r2SCAN+rVV10 predicts that the band of the wag of SiH2 bonded to Cl and Ge (one mode per cell) at the reacting site after the step SiH2Cl2(g) → SiH2Cl* + Cl* (at two bonded surface atoms (bare Ge and bare Ge)) on otherwise H-terminated Si(110) (slab model with a cell area of 1.3 nm²) (remark: not checked against measurements; this method's intensities are noisy on Si and Ge, and weak ones by twofold or more; the product may have lower forms) has a surface-normal component of the infrared intensity per cell of 98 km/mol.
rev-vdW-DF2 gives the band of the rock of NH2 bonded to Si (one mode per cell) at the reacting site before the step N-H* + SiMe3(NMe2) → N-SiMe3* + HNMe2 on α-cristobalite SiO2(101) slab bearing 4.9 NH2 per square nanometer of surface (slab model with a cell area of 1.6 nm²) (remark: not checked against measurements; one of several forms of this termination) a surface-normal component of the infrared intensity per cell of 0.2 km/mol.